Simulation summary

crystal	space group	system	functional	remark	result
Cu2CrS4	P-42m, No. 111	+2% (001) biaxial strain	LDA	-	minimum optical phonon frequency ω_min at the Γ point (imaginary modes negative) 93.58 cm-1
Pt3In2S2	R-3m, No. 166	-	PBEsol	doubtful: the cell is unstable against strain in DFT	elastic stiffness c11 90.79 GPa; elastic stiffness c12 96.82 GPa; elastic stiffness c13 69.05 GPa; elastic stiffness c33 164.9 GPa; elastic stiffness c44 31.82 GPa